First-principles data

SrTaO2N (strontium tantalum oxynitride) (Cc, no. 9) by r2SCAN → rms atomic displacement of strontium per Cartesian direction at 298 K 0.083 angstrom, rms atomic displacement of tantalum per Cartesian direction at 298 K 0.053 angstrom, rms atomic displacement of oxygen per Cartesian direction at 298 K 0.089 angstrom, rms atomic displacement of nitrogen per Cartesian direction at 298 K 0.080 angstrom